Simulation summary

## gas-phase ligand-exchange reaction Co(acac)2 + BCl3 → Co(acac)Cl + BCl2OC(CH3)(CHC(CH3)(O)), acac: acetylacetonate
transition-state theory with Eckart tunneling on ωB97M-V//ωB97X-D3(BJ) results
remark: not checked against measurements; overstated, as the saddle lies below the reactants
common logarithm of the high-pressure limiting rate coefficient in cm³ molecule⁻¹ s⁻¹ at 100 °C: -10.9
common logarithm of the high-pressure limiting rate coefficient in cm³ molecule⁻¹ s⁻¹ at 200 °C: -11.7
common logarithm of the high-pressure limiting rate coefficient in cm³ molecule⁻¹ s⁻¹ at 300 °C: -12.3
common logarithm of the high-pressure limiting rate coefficient in cm³ molecule⁻¹ s⁻¹ at 400 °C: -12.6

## bimolecular gas-phase exchange Al(CH3)2Cl + GeH4 → AlH(CH3)Cl + GeH3CH3
transition-state theory with Eckart tunneling on r²SCAN-D4//ωB97X-D3(BJ) results
remark: not checked against measurements
common logarithm of the high-pressure limiting rate coefficient in cm³ molecule⁻¹ s⁻¹ at 100 °C: -29.6
common logarithm of the high-pressure limiting rate coefficient in cm³ molecule⁻¹ s⁻¹ at 200 °C: -26.3
common logarithm of the high-pressure limiting rate coefficient in cm³ molecule⁻¹ s⁻¹ at 300 °C: -24.0
common logarithm of the high-pressure limiting rate coefficient in cm³ molecule⁻¹ s⁻¹ at 400 °C: -22.4

## gas-phase silylation Hf(N(CH3)2)3Cp + Si2H6 → Hf(N(CH3)2)2(SiH3)Cp + SiH3N(CH3)2
transition-state theory with Eckart tunneling on r²SCAN-D4//ωB97X-D3(BJ) results
remark: not checked against measurements
common logarithm of the high-pressure limiting rate coefficient in cm³ molecule⁻¹ s⁻¹ at 100 °C: -30.0
common logarithm of the high-pressure limiting rate coefficient in cm³ molecule⁻¹ s⁻¹ at 200 °C: -27.3
common logarithm of the high-pressure limiting rate coefficient in cm³ molecule⁻¹ s⁻¹ at 300 °C: -25.5
common logarithm of the high-pressure limiting rate coefficient in cm³ molecule⁻¹ s⁻¹ at 400 °C: -24.2

## gas-phase addition Ir(Me-amd)(CO) + CH3CH2I = Ir(Me-amd)(C2H5)I(CO), Me-amd: N,N'-dimethylacetamidinate
transition-state theory with Eckart tunneling on ωB97M-V//ωB97X-D3(BJ) results
remark: this method missed its lab check on rates; overstated, as the saddle lies below the reactants; may be far slower at low pressure; backside and radical paths weren't searched
common logarithm of the high-pressure limiting rate coefficient in cm³ molecule⁻¹ s⁻¹ at 100 °C: -9.9
common logarithm of the high-pressure limiting rate coefficient in cm³ molecule⁻¹ s⁻¹ at 200 °C: -11.0
common logarithm of the high-pressure limiting rate coefficient in cm³ molecule⁻¹ s⁻¹ at 300 °C: -11.8
common logarithm of the high-pressure limiting rate coefficient in cm³ molecule⁻¹ s⁻¹ at 400 °C: -12.4